DFT results

Compound, System, Theory, Remark, Vertical distance above the highest heavy atom of the adsorbate-free surface [Å]
bare (100)-oriented germanium surface with asymmetric dimers in a primitive (2×2) pattern, "Cl atom (in Cl5Si2; bonded to Si; Cl-Si 2.08 Å) of reacted Si2Cl6 (split into Cl5Si2 (on Ge) and Cl (on Ge)), coverage 0.78 per nm²", r2SCAN+rVV10, other products may be lower, 1.7
hydroxylated monoclinic ZrO2(-111) surface (4.5 bridging OH/nm²), "N atom (in C16H41HfN4; bonded to 2 C and Hf; N-C 1.45 to 1.46 Å, N-Hf 2.06 Å; one of 2 alike) of reacted Hf(NEt2)4 (turned into C16H41HfN4 (with H from the slab, on O)), coverage 0.56 per nm²", r2SCAN+rVV10, other products may be lower, 2.8
bare Pt(111) surface, "Mo atom (bonded to 2 O and 2 Cl, and to 2 Pt of the surface) of intact adsorbed MoO2Cl2, coverage 0.94 per nm²", r2SCAN+rVV10, "partly dissociated, with a bond stretched by over 18%", 2.3
bare non-crystalline Al2O3, "F atom (in F5W; bonded to W, and to Al of the surface; F-W 2.00 Å, F-surface Al 1.99 Å) of reacted WF6 (split into F5W (on Al and O) and F (on Al)), coverage 0.90 per nm²", r2SCAN+rVV10, "one small patch, and a learned potential made the glass; other products may be lower", 1.0
"clean NiSi(010) (Pnma setting, b the shortest axis)", "Cl atom (in Cl3Nb; bonded to Nb, and to Si of the surface; Cl-Nb 2.91 Å, Cl-surface Si 2.13 Å) of reacted NbCl5 (split into Cl3Nb (on Ni and Si), Cl (on Si) and Cl (on Ni and Si)), coverage 0.89 per nm²", r2SCAN+rVV10, "the thin slab distorts; the surface is metastable, as it has a lower form; other products may be lower", 2.0